DFT results

PBEsol run on beta-HgS (F-43m), Te substituting for S, 1 in 16 finished: computed energy separation between the highest filled and lowest empty states = 0.000 eV
PET-OMat-S (machine-learned potential) run on VTaSe₄ (#187), neutral antisite vanadium on the tantalum sublattice, -0.8% biaxial (0001) strain, 24-atom supercell, elemental reference states (remark: doubtful: it includes the strain energy of another functional's geometry) finished: ΔE_f = 0.2 eV